GGA-PBE gives Mn1 Se2 Zn1 (space group P3m1) (remark: doubtful: it includes the strain energy of another functional's geometry) a heat of formation of -0.5 eV atom⁻¹.
AM05 gives C4 Si3 Sn1 (space group P-43m) (remark: doubtful: it includes the strain energy of another functional's geometry) a ΔH_mix relative to SiC (F-43m) and SnC (F-43m) of 88.50 meV atom⁻¹.
GGA-PBE gives B1 Ga1 Sb2 (space group P-4m2) a V/N of 24 A^3/atom.
revPBE+D3(BJ) gives a Si_Ga center in zinc-blende GaN (substitution level 1/16) (remark: doubtful: it includes the strain energy of another functional's geometry) a ΔE_sub of 0.0 eV.
GGA-PBE predicts that a (001) film of CoSi (about 9 Å thick, with Ni for the outermost Co) has a work function of 4.5 eV.
rev-vdW-DF2 predicts that a V_Te⁰ center (next to 3 Sb) in Ge2 Sb1 Sc1 Te5 (space group P3m1) (36-atom host supercell, chemical potentials taken from the elemental phases) (remark: doubtful) has an E_form of 1.7 eV.
PET-OMAD-S (machine-learned potential) predicts that C1 Si2 Sn1 (space group Cm) has a Debye temperature ΘD from the average sound velocity of 401.2 K.
GGA-PBEsol predicts that an I_Se center in Cd4 Se1 Te3 (space group P-43m) (substitution level 1/4) has a ΔE_sub of 0.7 eV.
GGA-PBE gives Mn2 Ni1 Pd1 (space group I4/mmm) (remark: not the ground state; doubtful: it includes the strain energy of another functional's geometry) a ΔH_mix relative to NiMn (Pm-3m) and PdMn (Pm-3m) of 47.34 meV atom⁻¹.
DFT-LDA predicts that a sheet of Ga2SeS (space group P-3m1) (4 layers) has a cleaving energy of 0.1 J m⁻².
PET-MAD-S 1.6+D3(BJ) (machine-learned potential) gives chalcopyrite CdSiAs2 a heat of formation of -0.2 eV atom⁻¹. In the lab, it shows a formation enthalpy of -74.5 kJ/mol.
GFN1-xTB (tight binding) predicts that Ge-I has a longitudinal wave speed cL in a polycrystal of 4.801 km/s, a transverse wave speed cT in a polycrystalline solid of 2.592 km/s and a Debye temperature ΘD from the average sound velocity of 297.1 K. As measured, it has a longitudinal speed of sound of 5.41 km/s, a transverse speed of sound of 3.1 km/s (293 K) and a Debye temperature of 360 K (diamond type).
GGA-PBE gives Co1 Fe2 Mn1 (space group Imma) a DOS within ~0.4 eV of EF of 0.969 states/eV per atom, a spin polarization ratio near the Fermi energy of 40.66 % and a largest local magnetic moment (spin contribution) of 2.480 μ_B.
PBE+D3 gives a V_Ga⁰ center in Al1 As1 Bi1 Ga1 (space group R3m) (28-atom host supercell, chemical potentials taken from the elemental phases) (remark: doubtful: it includes the strain energy of another functional's geometry) an E_form of 1.2 eV.
GGA-PBEsol predicts that B2 N1 P1 (space group Cm) has a mean separation ⟨d⟩ between nitrogen and its 4 closest neighbors of 1.633 angstrom and a mean separation ⟨d⟩ between phosphorus and its 4 closest neighbors of 1.932 angstrom.
SevenNet-l3i5 (machine-learned potential) gives the (110) surface of In2Si2O7 (space group C2/m) (10.5 Å film) an E_surf of 0.8 J m⁻².